compound	symmetry	method	result	experimental value
LaFeP	#129	r2SCAN+rVV10	plasma frequency 1.38 eV; rms Fermi velocity 2.45 ×10⁵ m/s; resistivity times mean free path 72.0 ×10⁻¹⁶ Ω m²; lowest plasma frequency 1.26 eV; highest plasma frequency 1.60 eV; resistivity times mean free path along best axis 67.7 ×10⁻¹⁶ Ω m²	-
Mg2HgTe3	Cc	r2SCAN+rVV10	elastic constant (C11) 60.6 GPa; elastic constant (C12) 30.7 GPa; elastic constant (C13) 27.4 GPa; elastic constant (C22) 60.7 GPa; elastic constant (C23) 27.5 GPa; elastic constant (C33) 65.3 GPa	-
Ir2In2B	#71	r2SCAN	width of hyperbolic range 0.00 eV; mean interband ε2 from 800 to 2500 nm 21	-
BaCaGa2Si2	#194	r2SCAN	permittivity at 633 nm (ε1) 14; permittivity at 633 nm (ε2) 12	-
LaMg16Al12	#160	r2SCAN	electrons per atom (filled shells, La 5d) 3.1; band centre from the Fermi level (filled shells, La 5d) -2.23 eV; electrons per atom (filled shells, La 4f) 0.1; band centre from the Fermi level (filled shells, La 4f) -1.46 eV; electrons per atom (filled shells, Al 3p) 2.9; band centre from the Fermi level (filled shells, Al 3p) -3.13 eV	-
CsSrSmBr6	#163	r2SCAN+rVV10	hole mass (in the ab plane) 11 m_e; hole mass (along c) 2.7 m_e	-
Ta4CS5	#12	r2SCAN	field gradient Vzz (C) -0.95 ×10²¹ V/m²; field gradient's asymmetry (C) 0.60	-
Ca3YZn4	P4/mmm	r2SCAN	theoretical band gap 0.00 eV	-
Zr2Pd9Ga	P4/mmm	r2SCAN	electrons per atom (filled shells, Ga 4p) 1.9; band centre from the Fermi level (filled shells, Ga 4p) -3.92 eV	-
Ba3Lu2O5F2	I4/mmm	r2SCAN	nearest neighbours (Lu–O) 2.10 Å; nearest neighbours (Lu–F) 2.45 Å; nearest neighbours (Ba–O) 2.68 Å	-
Sc2RuAl	#123	r2SCAN	electrons per atom (filled shells, Sc 3d) 1.8; band centre from the Fermi level (filled shells, Sc 3d) -1.79 eV; electrons per atom (filled shells, Ru 4d) 7.5; band centre from the Fermi level (filled shells, Ru 4d) -1.88 eV; electrons per atom (filled shells, Al 3p) 2.5; band centre from the Fermi level (filled shells, Al 3p) -2.21 eV	-
VOF	C2	r2SCAN+U shifted to the HSE06 gap	theoretical onset above band gap 0.01 eV; onset of direct absorption at 10 per μm 2.44 eV; direct absorption at 589 nm 0.00 per μm; efficiency of an ideal solar cell 0.5 μm thick by direct absorption 17.7 %	-
Cu2FeO2(BO3)	#14	r2SCAN+U	electron density of states mass 14 m_e; effective density of conduction states at 300 K 1.3e+21 per cm³; distance to the next conduction band of its spin 0.00 eV; hole mass 2.3 m_e; hole density of states mass 2.1 m_e; effective density of valence states at 300 K 7.9e+19 per cm³	-
NbWMo2	#71	r2SCAN	bulk modulus 258 GPa	-
Mg14CuAl	P-6m2	r2SCAN	interband ε2 (0.5 eV) 138; interband ε2 (0.75 eV) 112; interband ε2 (1 eV) 88; interband ε2 (1.25 eV) 59; interband ε2 (1.5 eV) 35; interband ε2 (2 eV) 11	-
Ni2RuZnN	P4/mmm	r2SCAN	nearest neighbours (Ni–N) 1.89 Å; nearest neighbours (Ru–N) 1.96 Å; nearest neighbours (Ru–Zn) 2.67 Å	-
Na4MnN3	#15	r2SCAN	field gradient Vzz (Mn) 9.75 ×10²¹ V/m²; field gradient's asymmetry (Mn) 0.22; quadrupole coupling size (Mn) 77.8 MHz; highest NQR line (Mn) 23.1 MHz	-
ZrNb2C2	#71	r2SCAN	interband ε2 (3 eV) 13; interband ε2 (5 eV) 12	-
Ba3As2O6	P-1	r2SCAN	electron mass (at 18° from [110]) 1.8 m_e; electron mass (at 10° from [1−10]) 2.0 m_e; electron mass (at 5° from the normal to the ab plane) 8.0 m_e	-
Mo2Rh5Pt5	#12	r2SCAN	unscreened plasma energy of free electrons 3.42 eV; least unscreened plasma energy over polarisations 3.24 eV; plasmonic quality −ε1/ε2 at 633 nm 0.43; sunlight absorbed by an opaque piece 25 %; daylight through a 10 nm film 7 %; width of hyperbolic range 0.00 eV	-
Ba5Ga2Sb	#140	r2SCAN	mean Bader charge (Ba) 1.03 e; mean Bader charge (Ga) -1.53 e; mean Bader charge (Sb) -2.01 e	-
In2S3	#12	r2SCAN	energy above hull 32 meV/atom; cohesive energy 3.47 eV/atom; density 4.66 g/cm³	In2S3 (I41/amd): cohesive energy 3.45 eV per atom (heats of formation); In2S3 (β, I41/amd): density 4.63 g/cm³ (300 K)
Rb2MnGeTe4	#121	r2SCAN+rVV10	electron mass (in the ab plane) 0.42 m_e; electron mass (along c) 0.51 m_e	-
Zr2ZnAl3	#194	r2SCAN	unscreened plasma energy of free electrons 2.87 eV; least unscreened plasma energy over polarisations 2.56 eV; lowest plasmon 16.19 eV; sunlight absorbed by an opaque piece 44 %; daylight through a 10 nm film 20 %; width of hyperbolic range 0.00 eV	-